rubidium strontium plutonium oxide Rb4SrPu3O12 (#229)
functional: r²SCAN+U
magnetic moment on the plutonium atom: 1.93 Bohr magnetons